DFT results

HSE06 + spin-orbit coupling predicts that the AlN/AlxGa1−xN (x = 0.75) heterojunction on a (10−10) AlN substrate has a conduction-band offset (Al0.75Ga0.25N minus AlN) of -0.400 eV, a calculated energy gap of AlN of 5.635 eV and a calculated energy gap of Al0.75Ga0.25N of 4.989 eV.
r²SCAN gives the interface between C49-TiSi2 and Si(111) an interfacial energy of 1.38 J/m^2.
r2SCAN+rVV10 predicts that the Ni(111)/BN(110) (zinc blende structure) interface has an interfacial distance of 1.85 Å.
r2SCAN+rVV10 predicts that the Tl(0001)/Si2N2O(110) (sinoite type) interface (remark: this method failed its lab check) has a work of separation (WoS) of 0.87 J/m^2, a min(W_sep, 2γ_metal) of 0.87 J/m^2 and a wetting angle of 30 degrees.
HSE06 predicts that cubic AlP(110) deposited on cubic CuCl(110) (remark: this method missed its lab check) has a valence-band offset (AlP minus CuCl) of 0.11 eV and a conduction-band offset (AlP minus CuCl) of 0.02 eV.
r2SCAN with hybrid band edges gives an amorphous Y0.6Mg0.4O1.3/GaN gate stack (remark: a learned potential made the glass) a valence band offset (VBO, barrier for holes from GaN into Y0.6Mg0.4O1.3) of 1.072 eV.
r2SCAN+rVV10 gives hexagonal TaSi2(10-10) grown on monoclinic ZrSe3(001) a shortest interfacial contact distance of 2.60 Å and an interfacial dipole energy of -1.18 eV.
r2SCAN+rVV10 predicts that tetragonal InGaP2(112) [zincblende (110)] grown on rhombohedral BiFeO3(11-20) has a work of interfacial separation of 1.42 J/m^2, a shortest interfacial contact distance of 1.87 Å and an interfacial dipole energy of -0.23 eV.
r2SCAN+rVV10 predicts that cubic MgAl2O4(111) grown on hexagonal WS2(0001) has a work of interfacial separation of 0.83 J/m^2, a shortest interfacial contact distance of 2.33 Å and an interfacial dipole energy of -0.67 eV.
r2SCAN+rVV10 predicts that orthorhombic BaSi2O5(100) grown on tetragonal Ag2BaGeS4(100) has a work of interfacial separation of 0.25 J/m^2, a shortest interfacial contact distance of 3.16 Å and an interfacial dipole energy of -0.01 eV.
r2SCAN+rVV10 gives F-43m CdS(110) on Ima2 Ba2In2O5(100) a shortest interfacial contact distance of 2.09 Å and an interfacial dipole energy of 0.43 eV.
r²SCAN predicts that substitutional Sb on the Si site at the C49-TiSi2(131)/Si(111) interface (2D concentration of 0.65×10¹⁴ atoms per cm²) (remark: an idealized interface; this method failed its lab check) has a ΔSBH for electrons (doped − undoped) of -0.07 eV.
r2SCAN+rVV10 with HSE06 band edges predicts that P-4m2 InGaP2(112) [zincblende (110)] on Fd-3m ZnGa2O4(110) has a valence-band offset (InGaP2 minus ZnGa2O4) of 2.85 eV and a conduction-band offset (InGaP2 minus ZnGa2O4) of 0.22 eV.
r2SCAN+rVV10 predicts that β′-NbRu(101) grown on cubic AlP(110) has a shortest interfacial contact distance of 2.43 Å and an interfacial dipole energy of 0.17 eV.
r2SCAN with HSE06 band edges predicts that Pd2B on GaP(001) (remark: this method failed its lab check) has an electron barrier height of 1.28 eV and a hole barrier height of 0.95 eV.
r2SCAN+rVV10 gives cubic LaAlO3(110) grown on fcc Ni(100) (remark: an idealized interface; this method failed its lab check) a frozen-ion A/C of the interface of -0.3 m²/F and a ΔEOT (frozen ions) of -0.1 Å.
r2SCAN+rVV10 gives cubic ZrO2(110) (distorted by relaxation) grown on cubic FeCo(110) (remark: this method missed its lab check) an out-of-plane high-frequency dielectric constant of the film of 5.02.
r2SCAN+rVV10 with HSE06 band edges predicts that the Ir(111)/MgF2(101) (rutile type) interface has an electron barrier height of 4.05 eV.
r²SCAN predicts that TiSi on InP(001) has an interfacial energy of 0.55 J/m^2.
r2SCAN+rVV10 predicts that Pd(111) on LaGaO3(100) (orthorhombic perovskite structure) has an interfacial distance of 1.85 Å.
r2SCAN+rVV10 with HSE06 band edges gives hexagonal Hf(0001) on top of trigonal BaZnO2(0001) (remark: this method failed a lab check: a barrier's change between two metals on one substrate) an electron barrier height of 0.53 eV and a hole barrier height of 3.45 eV.
a dielectric-dependent hybrid + spin-orbit coupling predicts that the KNbO3/SrxCa1−xSnO3 (x = 0.5) heterojunction on a (001) BaGeO3 substrate has a valence-band offset (KNbO3 minus Sr0.5Ca0.5SnO3) of 0.629 eV, a calculated energy gap of KNbO3 of 2.968 eV and a calculated energy gap of Sr0.5Ca0.5SnO3 of 4.958 eV.
r2SCAN with HSE06 band edges predicts that the interface between CaMg2 and β-Ga2O3(001) (remark: this method failed its lab check) has an electron barrier height of -0.11 eV and a hole barrier height of 4.30 eV.
r2SCAN+rVV10 predicts that Pm-3m TmMg(100) on Fm-3m KH(100) has a shortest interfacial contact distance of 2.06 Å and an interfacial dipole energy of 2.58 eV.
r2SCAN+rVV10 gives tetragonal VNi3(001) grown on rhombohedral Cs2O(0001) (remark: this method failed a lab check: work of separation) a work of interfacial separation of 0.69 J/m^2.
r2SCAN with HSE06 band edges gives the interface between TiCu2Al and CdS(000-1) (remark: this method failed its lab check) an electron barrier height of 0.52 eV and a hole barrier height of 1.65 eV.
r2SCAN with HSE06 band edges predicts that the amorphous Al2O3/crystalline MoScC2 interface, with 4.5 interfacial O atoms per nm² (remark: a learned potential made the glass; doubtful) has a hole barrier height of 4.302 eV.
r²SCAN predicts that As substituting for Ge at the interface between GeO2 and the Ge(111) substrate (2D concentration of 1.79×10¹⁴ atoms per cm²) (remark: a nearly equal site gives another shift; an idealized interface; this method failed its lab check) has a segregation energy relative to bulk germanium of -0.11 eV.
r2SCAN+rVV10 with HSE06 band edges predicts that 1L-PtS2 contacted by TaSe2 (remark: this method failed a lab check: a barrier's change between two contacts, against spectra) has an electron barrier height of 1.287 eV and a hole barrier height of 1.363 eV.
r²SCAN predicts that the interface between MoSi2 and GaP(001) has an interfacial energy of 1.90 J/m^2.
HSE06 predicts that Ga in place of Ge at the interface of NiGe(010) on Ge(001) (1.55×10¹⁴ per cm²) (remark: an idealized interface; the same calculation in r2SCAN failed its lab check) has a ΦBn of 0.64 eV and a hole barrier height of 0.11 eV.
r2SCAN+rVV10 with HSE06 band edges predicts that F-43m GaP(110) on I-42d CuGaS2(110) (remark: this method missed its lab check) has a conduction-band offset (GaP minus CuGaS2) of 0.30 eV.